Compound  Space group  Case  Method  Remark  Result
hexacoordinate site on the (100) face of ScF₃  -  reaction Sc* + 3 F* + 3 HI(g) → Sc vacancy + ScI3(g) + 3 HF(g) at a top Sc atom (originally bonded to 6 F), 1.62 nm² cell  rev-vdW-DF2//r2SCAN+rVV10  r2SCAN+rVV10 missed its lab check on which materials etch; includes a rearrangement of the surface; the vacancy's form may be peculiar to r2SCAN+rVV10  overall reaction energy per atom removed 5.17 eV
a single Na adatom on Ge(100)-(2×1), with one H on each dimer atom  -  -  rev-vdW-DF2  the same calculation in r2SCAN+rVV10 missed its lab check on metal adatoms; it lies within the top layers, so is no ordinary adatom  adsorption energy from the free atom (negative if bound) -1.129 eV
neutral Al–N bond hydrolysis in AlCl₂(H₂O)–NHAl(OH)₂(H₂O) (AlN cluster model) in water  -  3 further explicit waters, in pure water, hydrolysis  ωB97M-V/SMD//B3LYP-D4  this method missed its lab check; includes the metal's uptake of water; the metal may hold too few waters; forms with a further bridge, which can be much lower, were left out  electronic energy of the reactant complex relative to the separated reactants -92.2 kJ/mol; electronic energy of the transition state relative to the separated reactants (Al-N breaks and H transfer) -21.3 kJ/mol; electronic energy of the product complex relative to the separated reactants -131.3 kJ/mol
wurtzite AlN  P63mc  Mo on Al's site, charge -1, 4 unpaired electrons  GGA-PBEsol  rough, as its distortion may be an artifact of one k-point  distance from Mo to N (the nearest N) 2.06 Å; distance from Mo to N (the 2nd nearest N) 2.09 Å; distance from Mo to N (the 3rd nearest N) 2.09 Å; distance from Mo to N (the 4th nearest N) 2.18 Å